DFT results

When Cr5GaSi2 in No. 140 is calculated with r2SCAN meta-GGA, the mass density is 6.16 g/cm³, the signed distance to the hull of all other phases (positive above) is 47 meV atom⁻¹, the cohesive energy is 3.83 eV atom⁻¹ and the DOS at EF is 0.64 per eV per atom. We ran r2SCAN meta-GGA on Zr2AlSi2 in No. 71 and found that its calculated bandgap energy is 0.0 eV.